With rVV10, we obtain for a two-dimensional structure of ErSeI (Pmmn) (2L) (remark: not the ground state; doubtful: the gap is so narrow that the bands may be crossed or inverted) a theoretical VBM–CBM gap of 0.05 eV. With LDA, we obtain for a (11-20) surface slab of KTl (~11 Å thick) a theoretical VBM–CBM gap of 0.00 eV. With HSE, we obtain for a (100) surface slab of BaAg2Ge2 (around 9 angstroms thick, outermost silver swapped out for cadmium) a theoretical VBM–CBM gap of 0.00 eV. With HSE, we obtain for the (010) surface of La2PtSn2 (C2/m) (7.0 Å film) a theoretical VBM–CBM gap of 0.00 eV. Calculations on a Ru2Si(100) slab (C2/m) (14.6 Å thick film) with HSE yield a theoretical VBM–CBM gap of 0.00 eV. With r²SCAN, we obtain for Ti5Ni3 (Im-3m) a theoretical VBM–CBM gap of 0.00 eV. With WC, we obtain for Hg2Mg2SSe3 (Cm) a theoretical VBM–CBM gap of 0.31 eV. Calculations on a Ti2NbMo3(010) slab (Amm2) (4.4 Å thick film) with HSE yield a theoretical VBM–CBM gap of 0.00 eV. Calculations on an ordered W0.8Mo0.2Si2(001) slab (C2/m) (14.8 Å thick film) with SCAN+rVV10 yield a theoretical VBM–CBM gap of 0.00 eV. Calculations on the (110) surface of Rb2LaOsO6 (Fm-3m) (6.0 Å film) with HSE12s yield a theoretical VBM–CBM gap of 0.00 eV. Calculations on Y3GaSe2 (Immm) with r2SCAN+rVV10 yield a theoretical VBM–CBM gap of 0.00 eV. With DD-RSH-CAM, we obtain for ordered Hg2NI0.25Cl0.75 (P-3m1) a theoretical VBM–CBM gap of 2.65 eV.